First-principles data

Within RPBE//rev-vdW-DF2, the reaction CH3CH2I* → CH3CHI* + H* on Rh(111) precovered with 1.3 hfac per nm² (1.57 nm² cell, hfac: hexafluoroacetylacetonate) (remark: not checked against measurements) is found to have a ΔE of reaction with adsorbates at infinite separation of 0.18 eV. The etch step (*Ge)2(*GeH)GeF + F(g) → (*Ge)2GeF2 + *GeH• (F• breaking the Ge-Ge dimer bond) on dimer-reconstructed Ge(100)-(2×1) surface with each dimer atom capped by one H (1.28 nm² supercell) was studied in HSE06-D3(BJ)//r2SCAN+rVV10 with a ωB97M-V cluster correction (remark: not checked against measurements), where its reaction energy ΔE$_r$ from the isolated reactants to the product equals -3.34 eV. The etch step *GeBr2 + HBr(g) → *GeBr2-Br + H (on 1 O) (HBr splitting its H-Br bond; once the site has reacted with 2 HBr) on adsorbate-free rutile GeO$_2$(110) (cell area 1.07 nm²) was studied in RPBE//r2SCAN+rVV10 (remark: not checked against measurements; other bonds change too; sensitive to the slab's thickness; the product isn't quite the equation's), where its energy of the product state with respect to the non-interacting reactants equals 0.71 eV. the reaction OCCH2CC(O)O* → CCH2CC(O)O* + O* on Ir(100) was studied in rev-vdW-DF2 (remark: not checked against measurements), where its ΔE of reaction with adsorbates at infinite separation equals -0.08 eV. Within r2SCAN+rVV10, the reaction Al-O + HCl → Al-Cl + H-O of one molecule with one Al-O bond in vitreous Al$_3$O$_3$N (lowest among the bonds of this kind examined) (remark: this method missed its lab check on reaction energies; a learned potential made the glass; the search is unsure in glasses with a metal; the attacked bond doesn't fully break) is found to have an E(product) − E(empty glass) − E(free molecule) of 0.11 eV. Within RPBE//rev-vdW-DF2, HCOOH* → COOH* + H* on Ru(0001) already carrying 4.9 × 10¹⁴ C$_2$H$_5$/cm² (supercell area of 1.02 nm²) (remark: not checked against measurements; the layer has a lower arrangement that the search missed; the search may have missed a lower arrangement of the layer) is found to have a ΔE of reaction with adsorbates at infinite separation of -0.51 eV. Within optB88-vdW//rev-vdW-DF2, the reaction Cu(CH3)* + H* → Cu* + CH4* on Al/Cu-terminated θ-CuAl2(101) (remark: this method puts whole depositions too far uphill) is found to have a ΔE of reaction with adsorbates at infinite separation of -0.45 eV. the reaction Ni(CO)* → Ni* + CO* on Al/Ni-terminated NiAl(110) precovered with 4.3 Al(CH3) per nm² (0.94 nm² cell) was studied in r2SCAN+rVV10//rev-vdW-DF2 (remark: this method puts whole depositions too far uphill), where its ΔE of reaction with adsorbates at infinite separation equals 0.72 eV. Within rev-vdW-DF2, the dissociation of Al(N(CH$_3$)$_2$)2(acac)* into Al(N(CH$_3$)$_2$)(acac)* and N(CH$_3$)$_2$* on Al/Ru-terminated RuAl(110) (acac: acetylacetonate) (remark: this method puts whole depositions too far uphill) is found to have a ΔE of reaction with adsorbates at infinite separation of 0.15 eV. Within optB88-vdW//rev-vdW-DF2, the Al(CH$_3$)$_2$–Br bond-breaking step Al(CH$_3$)$_2$Br* → Al(CH$_3$)$_2$* + Br* on Al-terminated D023-ZrAl$_3$(110) (remark: this method puts whole depositions too far uphill) is found to have a ΔE of reaction with adsorbates at infinite separation of -0.01 eV. Within RPBE//rev-vdW-DF2, the dissociation of adsorbed AlHF into adsorbed AlF and H on Pt(111) (remark: this method puts whole depositions too far uphill) is found to have a ΔE of reaction with adsorbates at infinite separation of -1.37 eV. SiH$_2$I$_2$* → SiH$_2$I* + I* on the Si-terminated CoSi$_2$(111) surface with 1.8 PF$_3$/nm² preadsorbed (supercell area of 1.12 nm²) was studied in rev-vdW-DF2 (remark: not checked against measurements), where its ΔE of reaction with adsorbates at infinite separation equals -1.10 eV.